Computed values

| Formula | Space group | Case | Theory | Remark | Result |
|---|---|---|---|---|---|
| Sn0.889Hf0.111Se2 | No. 164 | statistically disordered mixed crystal | r²SCAN+rVV10 | - | mixing enthalpy 17.8 meV atom⁻¹; regular solution parameter Ω 0.540 eV per shared site; crystallographic density Dx 5.97 g/cm3; V/V_Vegard − 1 0.3 % |
| ZrRh0.5Co0.5P | No. 62 | statistically disordered mixed crystal | r²SCAN | - | mixing enthalpy 14.7 meV atom⁻¹; regular solution parameter Ω 0.177 eV per shared site; crystallographic density Dx 7.72 g/cm3; V/V_Vegard − 1 0.3 % |
| Co0.733Rh0.267Al | Pm-3m | random alloy | r²SCAN | - | mixing enthalpy 16.1 meV atom⁻¹; regular solution parameter Ω 0.165 eV per shared site; spin magnetisation per atom 0.00 μB per atom; crystallographic density Dx 6.78 g/cm3; V/V_Vegard − 1 0.9 % |
| As2Te1.5Se1.5 | No. 12 | statistically disordered mixed crystal | r²SCAN+rVV10 | - | mixing enthalpy 9.0 meV atom⁻¹; regular solution parameter Ω 0.060 eV per shared site; crystallographic density Dx 5.66 g/cm3; V/V_Vegard − 1 1.3 % |
| Ti(Te0.7425S0.2575)2 | No. 164 | statistically disordered mixed crystal | r²SCAN+rVV10 | - | mixing enthalpy 11.6 meV atom⁻¹; regular solution parameter Ω 0.091 eV per shared site; crystallographic density Dx 5.44 g/cm3; V/V_Vegard − 1 3.1 % |
| MnCoSiGe (Ge content 50%) | No. 62 | statistically disordered mixed crystal | r²SCAN | - | mixing enthalpy 1.7 meV atom⁻¹; regular solution parameter Ω 0.021 eV per shared site; spin magnetisation per atom 1.33 μB per atom; crystallographic density Dx 7.28 g/cm3; V/V_Vegard − 1 0.0 % |
| Lu0.625Y0.375VO3 | No. 62 | statistically disordered mixed crystal | r²SCAN+U | - | mixing enthalpy 1.3 meV atom⁻¹; regular solution parameter Ω 0.029 eV per shared site; spin magnetisation per atom 0.40 μB per atom; crystallographic density Dx 7.25 g/cm3; V/V_Vegard − 1 0.0 % |
| La0.125Y0.875VO3 | No. 62 | statistically disordered mixed crystal | r²SCAN+U | - | mixing enthalpy 8.4 meV atom⁻¹; regular solution parameter Ω 0.384 eV per shared site; spin magnetisation per atom 0.40 μB per atom; crystallographic density Dx 5.64 g/cm3; V/V_Vegard − 1 0.2 % |
| Pb0.867Ag0.133Te | No. 225 | statistically disordered mixed crystal | r²SCAN+rVV10 | - | mixing enthalpy 36.4 meV atom⁻¹; regular solution parameter Ω 0.631 eV per shared site; spin magnetisation per atom 0.00 μB per atom; crystallographic density Dx 8.14 g/cm3; V/V_Vegard − 1 0.2 % |
| AgIn0.75Ga0.25Se2 | No. 122 | statistically disordered mixed crystal | r²SCAN+rVV10 | - | mixing enthalpy 2.2 meV atom⁻¹; regular solution parameter Ω 0.046 eV per shared site; crystallographic density Dx 5.73 g/cm3; V/V_Vegard − 1 -0.1 % |
| Cd0.75Ti0.25S | No. 186 | statistically disordered mixed crystal | r²SCAN+rVV10 | - | mixing enthalpy 81.3 meV atom⁻¹; regular solution parameter Ω 0.867 eV per shared site; spin magnetisation per atom 0.25 μB per atom; crystallographic density Dx 4.34 g/cm3; V/V_Vegard − 1 5.7 % |
| NiW0.125Mo0.875O4 | P2/c | random alloy | r²SCAN+U | - | mixing enthalpy -0.1 meV atom⁻¹; regular solution parameter Ω -0.006 eV per shared site; spin magnetisation per atom 0.00 μB per atom; crystallographic density Dx 5.98 g/cm3; V/V_Vegard − 1 -0.1 % |
| Sc0.1In0.9NbO4 | No. 13 | statistically disordered mixed crystal | r²SCAN | - | mixing enthalpy 0.9 meV atom⁻¹; regular solution parameter Ω 0.061 eV per shared site; crystallographic density Dx 6.08 g/cm3; V/V_Vegard − 1 0.0 % |
| Sr2V0.267Fe0.733O4 | I4/mmm | random alloy | r²SCAN+U | - | mixing enthalpy -26.1 meV atom⁻¹; regular solution parameter Ω -0.933 eV per shared site; spin magnetisation per atom 0.46 μB per atom; crystallographic density Dx 5.23 g/cm3; V/V_Vegard − 1 0.7 % |
| CaVCrO4 | No. 14 | statistically disordered mixed crystal | r²SCAN+U | - | mixing enthalpy 1.6 meV atom⁻¹; regular solution parameter Ω 0.022 eV per shared site; spin magnetisation per atom 0.00 μB per atom; crystallographic density Dx 4.71 g/cm3; V/V_Vegard − 1 0.0 % |
| LaTi0.125Ga0.875O3 | No. 62 | statistically disordered mixed crystal | r²SCAN+U | - | mixing enthalpy 2.9 meV atom⁻¹; regular solution parameter Ω 0.132 eV per shared site; crystallographic density Dx 7.07 g/cm3; V/V_Vegard − 1 0.1 % |
| PdTe0.75Sb0.25 | No. 194 | statistically disordered mixed crystal | r²SCAN | - | mixing enthalpy -1.6 meV atom⁻¹; regular solution parameter Ω -0.017 eV per shared site; crystallographic density Dx 8.98 g/cm3; V/V_Vegard − 1 0.2 % |
| Sr2V0.75Cr0.25O4 | No. 139 | statistically disordered mixed crystal | r²SCAN+U | - | mixing enthalpy -24.0 meV atom⁻¹; regular solution parameter Ω -0.897 eV per shared site; spin magnetisation per atom 0.00 μB per atom; crystallographic density Dx 5.21 g/cm3; V/V_Vegard − 1 -0.3 % |
| LaCu0.875Al0.125O3 | No. 167 | statistically disordered mixed crystal | r²SCAN | - | mixing enthalpy 9.7 meV atom⁻¹; regular solution parameter Ω 0.444 eV per shared site; spin magnetisation per atom 0.00 μB per atom; crystallographic density Dx 7.15 g/cm3; V/V_Vegard − 1 0.1 % |
| CdS0.114Se0.886 | P63mc | random alloy | r²SCAN+rVV10 | - | mixing enthalpy 1.5 meV atom⁻¹; regular solution parameter Ω 0.030 eV per shared site; crystallographic density Dx 5.52 g/cm3; V/V_Vegard − 1 -0.1 % |
| LaNi0.75Fe0.25O3 | R-3c | random alloy | r²SCAN+U | One of its two starts of the spins gave no result, and may have been far lower, so its energies are only upper limits | mixing enthalpy 1.7 meV atom⁻¹; regular solution parameter Ω 0.046 eV per shared site; spin magnetisation per atom 0.40 μB per atom; crystallographic density Dx 7.03 g/cm3; V/V_Vegard − 1 -0.1 % |
| Zr5Si1.5Pt1.5 | No. 193 | statistically disordered mixed crystal | r²SCAN | - | mixing enthalpy 39.4 meV atom⁻¹; regular solution parameter Ω 0.420 eV per shared site; crystallographic density Dx 8.37 g/cm3; V/V_Vegard − 1 0.1 % |
| CdSn0.9Ge0.1As2 | No. 122 | statistically disordered mixed crystal | r²SCAN+rVV10 | - | mixing enthalpy 1.9 meV atom⁻¹; regular solution parameter Ω 0.084 eV per shared site; crystallographic density Dx 5.65 g/cm3; V/V_Vegard − 1 0.0 % |
| (Gd0.875Y0.125)2WO6 | No. 19 | statistically disordered mixed crystal | r²SCAN | - | mixing enthalpy 0.4 meV atom⁻¹; regular solution parameter Ω 0.018 eV per shared site; spin magnetisation per atom 0.00 μB per atom; crystallographic density Dx 7.95 g/cm3; V/V_Vegard − 1 0.0 % |